Calculated properties

Q: What does LAK on r2SCAN geometries give for an H atom (neighbours Zn at 1.63 Å (which has 3 O), In at 1.89 Å (4 O); nearest O at 2.81 and 2.86 Å) at interstitial H (charge -1; as H on metal; nearest metals Zn at 1.6 Å, In at 1.9 Å, Ga at 3.4 Å, Zn at 3.5 Å and Zn at 3.5 Å) in amorphous InGaZnO_x (In/Ga/Zn molar ratio 2/1/2) (remark: such values missed their lab check, which had only other elements; a learned potential made the glass; usually not the lowest form at this charge)?
A: The C_Q(²H) is 0.071 MHz and the electric-field-gradient (EFG) asymmetry η is 0.31.

Task: estimate the LAK on r2SCAN geometries result for an H atom (of a hydroxyl; nearest O at 0.969 and 2.60 Å; its O has Zn at 2.06 Å (which has 4 O), Zn at 2.18 Å (4 O), In at 2.35 Å (6 O)) at an O vacancy holding two H (charge +2; as one H on metal and a hydroxyl; the missing O was bonded to 3 In and 1 Zn; nearest metals In at 2.1 Å, In at 2.3 Å, Zn at 2.3 Å, In at 2.6 Å and Ga at 3.3 Å) in amorphous InGaZnO_x (In/Ga/Zn molar ratio 4/1/1) (remark: such values missed their lab check, which had only other elements; a learned potential made the glass).
Answer: C_Q(²H) 0.301 MHz and electric-field-gradient (EFG) asymmetry η 0.02

Task: estimate the DFT (r2SCAN) result for an H atom (neighbours Ga at 1.69 Å (which has 4 O), Ga at 1.80 Å (5 O); nearest O at 2.36 and 2.46 Å) at an O vacancy with one H 4.2 Å away (charge -1; as H on metal; the missing O was bonded to 2 In and 2 Ga; the metals nearest to the vacant site are In at 1.6 Å, Zn at 1.8 Å, Ga at 1.9 Å, Ga at 3.1 Å and Ga at 3.6 Å) in amorphous InGaZnO_x (In/Ga/Zn molar ratio 2/3/1) (remark: such values missed their lab check, which had only other elements; a learned potential made the glass; it may ionize in a larger cell; metals trap two of the electrons, and in HSE06 such forms are almost never as stable as charge +1).
Answer: C_Q(²H) 0.083 MHz and electric-field-gradient (EFG) asymmetry η 0.10

Q: What does DFT (r2SCAN) give for an H atom (neighbours Zn at 1.83 Å (which has 4 O), In at 1.89 Å (5 O), In at 2.28 Å (5 O); nearest O at 2.41 and 2.48 Å) at interstitial H (charge -1; as H on metal; nearest metals Zn at 1.8 Å, In at 1.9 Å, In at 2.3 Å, Zn at 2.8 Å and Zn at 3.2 Å) in a-InZnO (In:Zn = 1:2) (remark: such values missed their lab check, which had only other elements; a learned potential made the glass; usually not the lowest form at this charge; includes a lasting rearrangement of the glass)?
A: The C_Q(²H) is -0.035 MHz and the electric-field-gradient (EFG) asymmetry η is 0.29.

Task: estimate the HSE06 on r2SCAN geometries result for an H atom (neighbours Zn at 1.86 Å (which has 4 O), In at 1.91 Å (5 O), Zn at 2.17 Å (4 O); nearest O at 2.52 and 2.57 Å) at interstitial H (charge -1; as H on metal; nearest metals Zn at 1.9 Å, In at 1.9 Å, Zn at 2.2 Å, Zn at 2.5 Å and Zn at 3.2 Å) in amorphous In-Ga-Zn oxide (In:Ga:Zn = 1:1:4) (remark: such values missed their lab check, which had only other elements; a learned potential made the glass; usually not the lowest form at this charge; includes a lasting rearrangement of the glass).
Answer: C_Q(²H) -0.031 MHz and electric-field-gradient (EFG) asymmetry η 0.75

Task: estimate the LAK on r2SCAN geometries result for an H atom (neighbours Zn at 1.61 Å (which has 3 O), Ga at 1.75 Å (4 O); nearest O at 2.35 and 2.41 Å) at interstitial H (charge -1; as H on metal; nearest metals Zn at 1.6 Å, Ga at 1.7 Å, Ga at 3.0 Å, Ga at 3.1 Å and Ga at 3.6 Å) in amorphous Ga-Zn oxide (Ga:Zn = 5:1) (remark: such values missed their lab check, which had only other elements; a learned potential made the glass; usually not the lowest form at this charge).
Answer: C_Q(²H) 0.068 MHz and electric-field-gradient (EFG) asymmetry η 0.42

Task: estimate the LAK on r2SCAN geometries result for an H atom (neighbours Ga at 1.63 Å (which has 3 O), Ga at 1.82 Å (4 O); nearest O at 2.50 and 2.65 Å) at an O vacancy holding two H (charge +2; as one H on metal and a hydroxyl; the missing O was bonded to 3 Ga and 1 Zn; nearest metals Ga at 1.8 Å, Ga at 2.0 Å, Ga at 2.4 Å, Zn at 2.7 Å and Ga at 3.5 Å) in amorphous In-Ga-Zn oxide (In:Ga:Zn = 1:4:1) (remark: such values missed their lab check, which had only other elements; a learned potential made the glass).
Answer: C_Q(²H) 0.086 MHz and electric-field-gradient (EFG) asymmetry η 0.21

Q: What does DFT (r2SCAN) give for an H atom (of a hydroxyl; nearest O at 0.982 and 2.06 Å; its O has Ga at 1.94 Å (which has 4 O), Ga at 2.04 Å (6 O), In at 2.46 Å (3 O)) at interstitial H (charge -1; as a hydroxyl; nearest metals Ga at 2.5 Å, Ga at 2.6 Å, In at 2.9 Å, In at 3.1 Å and Ga at 3.3 Å) in a-InGaO (In:Ga = 1:2) (remark: such values missed their lab check, which had only other elements; a learned potential made the glass; it may ionize in a larger cell; metals trap two of the electrons, and in HSE06 such forms are almost never as stable as charge +1)?
A: The C_Q(²H) is 0.249 MHz and the electric-field-gradient (EFG) asymmetry η is 0.02.

Task: estimate the LAK on r2SCAN geometries result for an H atom (of a hydroxyl; nearest O at 0.999 and 1.61 Å; its O has Zn at 1.99 Å (which has 4 O), Zn at 2.04 Å (4 O), Zn at 2.07 Å (5 O)) at interstitial H (charge +1; as a hydroxyl; nearest metals Zn at 2.3 Å, Zn at 2.4 Å, Zn at 2.6 Å, Zn at 2.7 Å and Zn at 2.8 Å) in a-InZnO (In:Zn = 1:5) (remark: such values missed their lab check, which had only other elements; a learned potential made the glass; includes a lasting rearrangement of the glass).
Answer: C_Q(²H) 0.187 MHz and electric-field-gradient (EFG) asymmetry η 0.04

Task: estimate the HSE06 on r2SCAN geometries result for an H atom (neighbours In at 1.92 Å (which has 5 O), In at 1.97 Å (5 O), In at 2.22 Å (5 O); nearest O at 2.66 and 2.71 Å) at interstitial H (charge -1; as H on metal; nearest metals In at 1.9 Å, In at 2.0 Å, In at 2.2 Å, In at 3.0 Å and Zn at 3.3 Å) in a-InZnO (In:Zn = 2:1) (remark: such values missed their lab check, which had only other elements; a learned potential made the glass; usually not the lowest form at this charge; includes a lasting rearrangement of the glass).
Answer: C_Q(²H) 0.053 MHz and electric-field-gradient (EFG) asymmetry η 0.45

Q: What does LAK on r2SCAN geometries give for an H atom (neighbours In at 1.85 Å (which has 5 O), In at 2.02 Å (5 O); nearest O at 2.54 and 2.71 Å) at an O vacancy holding one H (charge -1; as H on metal; the missing O was bonded to 4 In; nearest metals In at 1.9 Å, In at 2.2 Å, In at 2.4 Å, In at 2.4 Å and In at 3.4 Å) in amorphous-phase In$_{2}$O$_{3}$ (remark: such values missed their lab check, which had only other elements; a learned potential made the glass; it may ionize in a larger cell; metals trap two of the electrons, and in HSE06 such forms are almost never as stable as charge +1; includes a lasting rearrangement of the glass; the sign means little, as η is near 1)?
A: The C_Q(²H) is 0.036 MHz and the electric-field-gradient (EFG) asymmetry η is 0.98.

Task: estimate the DFT (r2SCAN) result for an H atom (neighbours Zn at 1.69 Å (which has 3 O), Zn at 1.72 Å (2 O); nearest O at 2.60 and 2.63 Å) at an O vacancy holding one H (charge -1; as H on metal; the missing O was bonded to 1 Ga and 3 Zn; nearest metals Zn at 1.5 Å, Ga at 1.7 Å, Zn at 2.0 Å, Zn at 2.3 Å and Ga at 3.5 Å) in amorphous InGaZnO_x (In/Ga/Zn molar ratio 1/3/6) (remark: such values missed their lab check, which had only other elements; a learned potential made the glass; metals trap two of the electrons, and in HSE06 such forms are almost never as stable as charge +1).
Answer: C_Q(²H) 0.053 MHz and electric-field-gradient (EFG) asymmetry η 0.35

Q: What does HSE06 on r2SCAN geometries give for an H atom (neighbours Ga at 1.54 Å (which has 3 O); nearest O at 2.59 and 2.77 Å) at an O vacancy holding one H (charge -1; as H on metal; the missing O was bonded to 1 In and 2 Ga; nearest metals Ga at 1.7 Å, In at 1.9 Å, Ga at 2.1 Å, Ga at 3.1 Å and Ga at 3.6 Å) in a-InGaO (In:Ga = 1:5) (remark: such values missed their lab check, which had only other elements; a learned potential made the glass; metals trap two of the electrons, and in HSE06 such forms are almost never as stable as charge +1)?
A: The C_Q(²H) is 0.081 MHz and the electric-field-gradient (EFG) asymmetry η is 0.01.

Q: What does HSE06 on r2SCAN geometries give for an H atom (neighbours Ga at 1.60 Å (which has 3 O), Zn at 1.82 Å (4 O); nearest O at 2.62 and 2.63 Å) at an O vacancy holding two H (charge 0; as two H on metals; the missing O was bonded to 2 Ga and 1 Zn; nearest metals Ga at 1.7 Å, Ga at 1.9 Å, Zn at 2.0 Å, Zn at 3.0 Å and Ga at 3.1 Å) in a-GaZnO (Ga:Zn = 2:1) (remark: such values missed their lab check, which had only other elements; a learned potential made the glass)?
A: The C_Q(²H) is 0.076 MHz and the electric-field-gradient (EFG) asymmetry η is 0.30.

Task: estimate the HSE06 on r2SCAN geometries result for an H atom (of a hydroxyl; nearest O at 0.968 and 2.08 Å; its O has In at 2.15 Å (which has 5 O), In at 2.38 Å (4 O)) at interstitial H (charge -1; as a hydroxyl; nearest metals In at 2.8 Å, In at 2.8 Å, In at 3.0 Å, In at 3.0 Å and In at 3.2 Å) in amorphous In-Ga oxide (In:Ga = 2:1) (remark: such values missed their lab check, which had only other elements; a learned potential made the glass; metals trap two of the electrons, and in HSE06 such forms are almost never as stable as charge +1; includes a lasting rearrangement of the glass).
Answer: C_Q(²H) 0.295 MHz and electric-field-gradient (EFG) asymmetry η 0.07

Task: estimate the LAK on r2SCAN geometries result for an H atom (neighbours Zn at 1.62 Å (which has 3 O), Zn at 1.75 Å (3 O); nearest O at 2.51 and 2.81 Å) at an O vacancy with one H 3.2 Å away (charge -1; as H on metal; the missing O was bonded to 4 Zn; the metals nearest to the vacant site are Zn at 1.5 Å, Zn at 1.6 Å, Zn at 2.0 Å, Zn at 2.7 Å and Zn at 3.2 Å) in amorphous In-Zn oxide (In:Zn = 1:3) (remark: such values missed their lab check, which had only other elements; a learned potential made the glass; it may ionize in a larger cell; metals trap two of the electrons, and in HSE06 such forms are almost never as stable as charge +1).
Answer: C_Q(²H) 0.053 MHz and electric-field-gradient (EFG) asymmetry η 0.60